DFT results

DFT (PBEsol) predicts that Sr2Y2Ag2SeSTe4 (Amm2) has an energy of formation of -1.3 eV/atom. DFT (PBEsol) gives Fe1 Ni5 (Cmmm) a net moment of 1.0 μB/atom. PET-OMat-S (machine-learned potential) gives In1 Mg2 Nb2 Ti1 (Amm2) (1 + 1 superlattice) a volume of 19 Å³/atom. PET-OMAD-S (machine-learned potential) predicts that Cd1 Hg1 Mg4 S2 Se1 Te3 (Cm) (1 + 1 superlattice) has a bulk modulus of 43 GPa. HSE06 hybrid DFT gives Ba1 Ca1 O6 Pb1 Zr1 (Cm) (1 + 1 superlattice) a density of 6.664 g/cm³, a mean distance to the nearest neighbour of 2.174 Å, a lattice constant a of 10.09 Å, a lattice constant b of 5.916 Å, a lattice constant c of 5.853 Å and a β of the conventional cell of 125.3 °. SevenNet-l3i5 (machine-learned potential) predicts that Fe1 Mo4 (I4/m) has an energy of formation of 0.0 eV/atom. HSE06+D3 gives a two-dimensional (2D) nanosheet of S2 Sb2 Te1 (two layers, parallel, S over Sb) a calculated band gap of 1.5 eV. Experiment gives SnTe (Fm-3m) a band gap of 0.18 eV. HSE06 hybrid DFT gives rock-salt tin telluride a calculated band gap of 0.2 eV. PBEsol+D3(BJ) predicts that 4H-tin disulfide (remark: doubtful: it relaxed to a cell whose proportions differ from the given one's by over 8%) has a volume of 21 Å³/atom. r2SCAN+rVV10 gives Cr3 Sn2 V3 (R32) (1 + 1 superlattice) a density of states within about 0.4 eV of the Fermi level of 0.657 states/eV per atom. PET-MAD-S 1.6 (machine-learned potential) gives Au1 Cu1 In1 Zr3 (Pmma) (2 + 2 superlattice) a volume of 20 Å³/atom. HSE06 hybrid DFT gives CuHg2BS4 (I-4) a calculated band gap of 1.3 eV.